Simulation summary

According to transition-state theory on HSE06-D3(BJ)//r²SCAN+rVV10 with a ωB97M-V cluster correction, the etch step (*O)3Si(NH2) + HCl(g) → (*O)3SiCl + NH3(g) (HCl replacing NH2) on α-cristobalite SiO2(101) with 4.9 NH2 per nm² (1.63 nm² cell) (remark: r2SCAN+rVV10 missed its lab check on barriers; a higher saddle may lie on the way; a lower path may exist; a proton is already shared or passed in the adsorbed state; the saddle covers only a later part of the step; the surface is metastable, as it has a lower form) has a log10 of the rate constant in s⁻¹ for passage from the adsorbed state through the TS at 25 °C of -6.4, a log10 of the rate constant in s⁻¹ for passage from the adsorbed state through the TS at 250 °C of 2.1 and a log10 of the rate constant in s⁻¹ for passage from the adsorbed state through the TS at 600 °C of 6.7.